1. AgCuHgSiS₄ in I4̄, Cu monovacancy: HSE06 acceptor ionization energy (0/1-) 0.06 eV, (0/1-) thermodynamic transition level below the conduction band edge 1.40 eV
2. MgAl2S4 in R-3m, self-trapped electron: r²SCAN+rVV10 (remark: no self-trapped carrier was found) self-trapping energy 0.00 eV
3. zirconium iron phosphide (ZrFeP) in Pnma, (001)-oriented surface, top layer Fe, then P: r2SCAN sphere-integrated magnetic moment of the topmost iron atoms 2.80 μ_B
4. gallium tin oxide (Ga₄SnO₇) in Pmn2₁, Ga-on-Sn antisite: r²SCAN with HSE06 band edges emission bandwidth at room temperature for hole capture by a center of charge -1 0.67 eV
5. RbLaW2O8 in C2/m, Zr on La's site, in the growth that favours it most: r²SCAN with HSE06 band edges (remark: further charges may be stable) formation energy for E_F in the middle of the band gap 0.72 eV
6. calcium tin selenide (Ca₂SnSe₃) in Immm, (103)-oriented surface, top layer Ca₂SnSe₃, then Ca₂SnSe₃, from the bulk band edges: r²SCAN+rVV10 valence band maximum below the vacuum level 4.0 eV
7. thoreaulite (SnTa₂O₆), Ni incorporated on the Ta sublattice, under the most favorable growth conditions for the defect: r²SCAN with HSE06 band edges formation energy for E_F in the middle of the band gap 1.23 eV
8. gadolinium boride (GdB₆) in Pm3̄m, (100)-oriented surface, top layer Gd, then B: r2SCAN WF 2.5 eV [lab value: GdB6 (Pm-3m): work function = 2.55 eV]
9. NdMgSn in I4/mmm, (001) surface, ending in Nd over Sn: r2SCAN Δz of surface Nd (positive away from the slab center) -0.09 Å
10. tetragonal WO3 in P4/ncc, (100) surface, ending in half a plane of WO over O, from the bulk band edges: r2SCAN valence band maximum below the vacuum level 8.7 eV
11. InScO₃ in Ia3̄, random solid solution: r2SCAN mixing enthalpy ΔH_mix 25.4 meV per atom, alloy interaction parameter 0.254 eV per shared site, mass density 5.51 g/cm3, volume in excess of the Vegard's law prediction 0.3 %
12. monoclinic Cu₂SiS₃, S self-interstitial: r²SCAN with HSE06 band edges (remark: further charges may be stable) emission bandwidth at room temperature for hole capture by a center of charge -2 0.29 eV